Simulation summary

We ran r2SCAN-D4/SMD//B3LYP-D4 on the edge-site SiH2-Si bond of a Si10 cluster model of H-terminated Si(100), oxidized in water by a H2O2 + NH3 mixture (nonconcerted oxidation, 3 additional explicit H₂O, 1 M preformed etchant complex) (remark: this method missed its lab check; the change with temperature is unreliable) and found that its log10 of the Eyring rate per bond in s⁻¹ (80 °C, 1 mol/L of preassociated etchant) is 3.4. We ran r2SCAN on an O atom (bonded to 3 In; 2.59 Å from the defect) at interstitial H (charge -1; as H on metal; nearest metals In at 1.9 Å, In at 1.9 Å, Zn at 2.3 Å, In at 2.7 Å and Ga at 3.3 Å) in amorphous InGaZnO_x (In/Ga/Zn molar ratio 3/2/1) (remark: such values missed their lab check; a learned potential made the glass; usually not the lowest form at this charge) and found that its quadrupole coupling C_Q of ¹⁷O is 5.57 MHz and its field-gradient asymmetry η is 0.20. We ran TASK on H at an N vacancy near the interface of hexagonal BN with monolayer MoS2 (1.8 Å into the h-BN from interface 1) (remark: one site in one model; a metastable level in HSE06; includes a wider rearrangement of the stack; its depth differs with its charge; the same calculation in HSE06 missed its lab check) and found that its transition level above valence band of monolayer MoS2 (+2/+1) is 1.39 eV and its transition level above valence band of monolayer MoS2 (+1/0) is 0.35 eV. When wurtzite-type ZnO with manganese substituted on 33.3% of the cation sites (no applied stress, one SQS realization with cell contents Zn32Mn16O48) is calculated with r2SCAN+rVV10 (remark: not checked against measurements; an electronic state is unsure), the lattice constant a is 3.273 Å and the lattice constant c is 5.253 Å. When an Ar_i center in ScAl7N8 [Cm, monoclinic] (ordered alloy) is calculated with r2SCAN (remark: the guest may have taken a host atom's site; this charge state isn't settled), the Bader charge of the Ar atom (defect charge +4) is -0.15 e. We ran HSE06 on r2SCAN geometries on InGaZnO4 (R3m) with Ti on 25% of the Zn sites (3.1×10²¹ cm⁻³) (crystal with Ga and Zn in separate layers, periodic array of neutral dopants, at the undoped r2SCAN lattice, site symmetry m, no spin-orbit coupling) (remark: not checked against measurements; another form is close in energy, and other methods may prefer it; the valence band edge is ill-defined) and found that its mean energy of the lowest majority-spin Ti d level in the conduction band (above the valence band edge) is 2.84 eV, its bottom of the lowest majority-spin Ti d level in the conduction band (above the valence band edge) is 2.80 eV, its top of the lowest majority-spin Ti d level in the conduction band (above the valence band edge) is 2.89 eV, its filling of the lowest majority-spin Ti d level in the conduction band is 100 % and its share on Ti of the lowest majority-spin Ti d level in the conduction band is 85 %. We ran r2SCAN+rVV10//rev-vdW-DF2 on N2H4* → NH2NH* + H* on Ir(111) at an hfac precoverage of 1.9 nm⁻² (1.61 nm² cell, hfac: hexafluoroacetylacetonate) (remark: the same calculation in rev-vdW-DF2 missed its lab check on clean surfaces' barriers; the barrier may be too high, as the path starts above the reactants' lowest state; any barrier to entering the layer is left out) and found that its energy of the transition state relative to the gas-phase reactant is -1.44 eV. We ran PBEsol ΔSCF on r2SCAN+rVV10 geometries on an N atom (in H3N2; bonded to H and N, and to 3 Ti of the surface) of the adsorbed product of the step N2H4 → NHNH2* + H* (N2H4 dissociates at a bond to H) on clean Ti(0001) surface (coverage 0.84 × 10¹⁴ cm⁻²) (remark: its lab check passed, but had no case like this; the product may have lower forms) and found that its core-level N 1s binding energy (from the Fermi level, calibrated to one measured line) is 399.30 eV. When Pt_Ge at the 90° Shockley partial in Ge [Fd-3m, cubic] (Burgers vector 1/6⟨112⟩, line along ⟨110⟩, glide plane (111), core structure: glide set, with the double-period reconstruction, one defect per 16.1 Å of line) is calculated with HSE06 on r2SCAN geometries (remark: not checked against measurements; an electronic state is unsure), the most stable charge state (at the core, Fermi level at mid-gap) is -2 e, the most stable charge state (in the bulk, Fermi level at mid-gap) is 0.00 e, the transition level above the bulk valence band (0/-2, at the core) is 0.32 eV, the transition level above the bulk valence band (+1/0, in the bulk) is 0.08 eV, the transition level above the bulk valence band (0/-1, in the bulk) is 0.47 eV and the transition level above the bulk valence band (-1/-2, in the bulk) is 0.67 eV. We ran LAK on r2SCAN geometries on a Zn atom (bonded to 4 O; 3.96 Å from the defect) at an O vacancy with one H 2.7 Å away (charge -1; as H on metal; the missing O was bonded to 1 In, 1 Ga and 1 Zn; the metals nearest to the vacant site are Zn at 1.8 Å, In at 1.8 Å, In at 2.8 Å, In at 2.9 Å and Ga at 3.1 Å) in amorphous In-Ga-Zn oxide (In:Ga:Zn = 4:2:3) (remark: such values missed their lab check; a learned potential made the glass; metals trap two of the electrons, and in HSE06 such forms are almost never as stable as charge +1) and found that its quadrupole coupling C_Q of ⁶⁷Zn is 16.2 MHz. We ran r2SCAN+rVV10 on a monolayer of Al2S2Se adopting the α-In2Se3 structure, layer sequence Se–Al–S–Al–S from top to bottom (uniform P reversal, clamped lattice, polar form defined by the fourfold metal at the bottom) (remark: not checked against measurements) and found that its switching barrier (from the polar form) is 217.13 meV per 5-atom cell and its switching barrier (back from the reversed form) is 158.49 meV per 5-atom cell. We ran r2SCAN on HSE06 geometries on a Hg_Hf center in monoclinic HfO2 [P21/c, monoclinic] (charge -1, spin 1/2, about C1 symmetry, nucleus: Hf with 7 O at 2.05 to 2.26 Å, 2.08 Å from the atom with the most spin) (remark: the isotropic part lacks core polarization) and found that its isotropic ¹⁷⁷Hf hyperfine coupling a is -14.6 MHz and its axial ¹⁷⁷Hf hyperfine coupling b (A∥ = a + 2b) is 1.15 MHz. We ran PBEsol on HSE06 geometries on Si on Ga's site with added H (charge +2; 2.6 Å into the amorphous InGaZnO4 from the interface; nearest its centre are O at 0.9 Å, H at 1.3 Å and Si at 1.3 Å) in a stack of amorphous HfO2 on amorphous InGaZnO4 (remark: atoms' shifts narrowly missed their lab check; one small model of the interface; includes a wider rearrangement of the stack) and found that its initial-state Zn 2p binding-energy shift caused by the defect (one atom 2.8 Å from the defect's centre, the higher in value of 2 sorts there) is 0.65 eV, its initial-state In 3d binding-energy shift caused by the defect (one atom 3.2 Å from the defect's centre) is 0.36 eV, its initial-state O 1s binding-energy shift caused by the defect (one atom 3.2 Å from the defect's centre) is 0.00 eV, its initial-state Ga 2p binding-energy shift caused by the defect (one atom 3.5 Å from the defect's centre) is 0.54 eV, its initial-state O 1s binding-energy shift caused by the defect (one atom 3.6 Å from the defect's centre) is 0.44 eV and its initial-state Ga 2p binding-energy shift caused by the defect (one atom 3.8 Å from the defect's centre) is 0.61 eV. When the reaction Ta(Cp)* + H* → Ta* + CpH* on N-terminated ε-TaN(10-11) is calculated with r2SCAN+rVV10//rev-vdW-DF2 (remark: this method puts whole depositions too far uphill), the reaction energy (each species adsorbed separately) is 2.02 eV. We ran harmonic transition-state theory on r2SCAN+rVV10//rev-vdW-DF2 on CHCHCHCHC* → CHCHCHC* + CH* on the Si-terminated HfSi(210) surface (b < c < a) (remark: the same calculation in rev-vdW-DF2 missed its lab check on barriers; the barrier may be too low, as DFT didn't follow the whole path) and found that its log10 of the forward rate constant in s⁻¹ (200 °C) is 1.7, its log10 of the forward rate constant in s⁻¹ (300 °C) is 3.7, its log10 of the forward rate constant in s⁻¹ (400 °C) is 5.1 and its log10 of the backward rate constant in s⁻¹ (300 °C, per site at unit coverages) is 3.4. We ran r2SCAN on a freestanding [110]-oriented nanowire, 1.09 nm in diameter, of Ru2Al3 [I4/mmm, tetragonal] (30 atoms/cell, cell formula Al18Ru12, 300 K, I ∥ wire axis) (remark: not checked against measurements; magnetic here, unlike the bulk, perhaps spuriously; functionals differ widely on its moments; its moments gain little, and may vanish with more k-points) and found that its ballistic conductance is 5.04 G₀, its ballistic conductance per cross-sectional area is 0.419 ×10¹⁵ S/m², its ratio to the bulk's ballistic conductance per area is 0.816, its ratio to the bulk's conductivity (at the same constant relaxation time) is 0.429 and its share of the ballistic conductance in the majority spin channel is 54 %. We ran r2SCAN + Landauer transport on Mn at the Σ3 (110) twist grain boundary in bcc Mo (substituting for Mo, 4.75 solute atoms per nm²) (remark: this method missed its lab check on pure metals' clean boundaries; the functionals differ widely on the added resistance; what a magnetic solute adds depends strongly on the functional; may not be converged) and found that its specific resistance of one spin channel alone (spin up) is 1.88 fΩ m² and its specific resistance of one spin channel alone (spin down) is 2.01 fΩ m². When a Ta_i center in InAl3As4 [P-43m, cubic] (ordered alloy) is calculated with DD-RSH-CAM (remark: a lower state may be missing; this method missed its lab check on levels), the emission width at 300 K (hole capture at charge +1) is 0.23 eV. When the (V_Si–P_Si) defect complex in α-quartz SiO2 [P3221, trigonal] (M_tot = 0 μ_B at q = -1, M_tot = 1 μ_B at q = -2) is calculated with HISS (remark: a lower electronic state was found; one charge is never the lowest (negative U); such values missed their lab check), the relaxation energy (charge -1, from the geometry of charge -2) is 4.66 eV. We ran DD-PBE0 on HSE06 geometries on an Ag_Zr center in monoclinic ZrO2 (charge -2, spin 1/2, about C1 symmetry, nucleus: Zr with 7 O at 1.99 to 2.28 Å, 3.71 Å from the atom with the most spin) (remark: not checked against measurements) and found that its quadrupole coupling eQVzz/h of ⁹¹Zr is -24.4 MHz. We ran RPBE on r2SCAN geometries on a Sb_Nb center in NbSi2 [P6222, hexagonal] (remark: not checked against measurements) and found that its solution energy (against bulk Sb and bulk Nb) is 5.59 eV. We ran r2SCAN+rVV10 on rev-vdW-DF2 geometries on an ordered monolayer of the phosphonic acid C8H19O3P (R-PO(OH)2 → RPO3* + H2, R = octyl) on bare RuAl(110) (3.19 molecules per nm², 2 per cell) (remark: not checked against measurements; r2SCAN+rVV10's magnetism here may be an artefact; the molecules pull a cation off the surface, and may etch it) and found that its reaction energy per molecule (from the uncoated surface and the gas, negative if favourable) is -3.22 eV. When the reaction Mo(CH3NCH2)(N(CH3)2)3* → Mo(N(CH3)2)3* + CH3NCH2* on Si-terminated Mo5Si3(110) is calculated with RPBE//rev-vdW-DF2 (remark: further bonds break past the saddle), the activation barrier from the adsorbed reactant is 1.11 eV. We ran LAK on r2SCAN geometries on a Ga atom (bonded to 4 O; to 5 O without the defect; 1.93 Å from the defect) at an O vacancy (charge +2; the missing O was bonded to 3 Ga; nearest metals Ga at 1.9 Å, Ga at 2.2 Å, Ga at 2.6 Å, In at 2.8 Å and Ga at 3.1 Å) in non-crystalline In-Ga oxide of metal composition In:Ga = 1:2 (remark: such values missed their lab check; a learned potential made the glass; includes a lasting rearrangement of the glass) and found that its quadrupole coupling C_Q of ⁷¹Ga is -8.8 MHz.